Simulation summary

Compound & System & Method & Remark & Ground-state Bader charge of Mo [e] & Final-state Bader charge of Mo, including the core-hole charge [e] \\
\hline
clean Mo(110) surface & surface Mo atom (bonded to 10 Mo, and to Ge of the adsorbate; 0.1 Å above the adsorbate-free surface's top heavy atom) beside reacted GeH4 (split into GeH (on Mo) and 3 × H (on Mo)), surface coverage 0.89 nm⁻² & r²SCAN on r²SCAN+rVV10 geometries & other products may be lower & 0.09 & -0.35 \\